Simulation summary

orthorhombic GaAuCe in Imm2, no. 44 by r²SCAN => density 10.02 g/cm³, cohesive energy 4.27 eV/atom, states at Fermi level 0.47 per eV per atom
tetragonal BeLa2P4 in I-42d, no. 122 by r²SCAN => density 4.50 g/cm³, energy above competing phases 186 meV/atom, cohesive energy 4.63 eV/atom
rhombohedral TiCrO3 in R3c, no. 161 by GGA-PBE => formation energy -2.4 eV/atom
wurtzite ZnS by G0W0 from r2SCAN => calculated excess of the least direct gap over the band gap by G0W0, before the exciton 0.00 eV
monoclinic MnTh in P21/m, no. 11 by r²SCAN => volume 25 Å³/atom
tetragonal Pt8Co2As in P4/mmm, no. 123 by r²SCAN => bulk modulus 215 GPa
EuPd2Ga in Cmcm by r²SCAN => formation energy -0.7 eV/atom
monoclinic LiBAs2 in Pm, no. 6, no spin by r²SCAN => formation energy -0.2 eV/atom
rhombohedral Ba3NiCmO6 in R-3c, no. 167 by r²SCAN (remark: the magnetic order is undecided) => largest atomic moment 6.13 μB, magnetisation 0.53 T, size of the spin polarisation at Fermi level 100 %
Si2ON2 in Cmc21 by r²SCAN => magnetic moment 0.0 μB/atom
Sr4Ni3C5 in C2/m by r²SCAN => density 4.59 g/cm³, cohesive energy 5.12 eV/atom, states at Fermi level 0.21 per eV per atom
tetragonal HgLiNaO2 in P4/nmm, no. 129 by HSE => calculated band gap 3.6 eV
wurtzite-stannite SnHgAg2Se4 by r2SCAN+rVV10 => formation energy -0.3 eV/atom
orthorhombic HgRbCsCl4 in Ama2, no. 40 by an optimally tuned hybrid (PBE-based) => tuned share of exact exchange at short range 42.7 %, spread of the Wannier function that it's tuned on 5.05 Å²
cubic ZrUBa2O6 in Fm-3m, no. 225 by r²SCAN => largest atomic moment 1.61 μB, magnetisation 0.00 T, lead of parallel spins over the best other order -1 meV per magnetic atom
orthorhombic Ga2CoMg in Pnma, no. 62 by GGA-PBE => volume 16 Å³/atom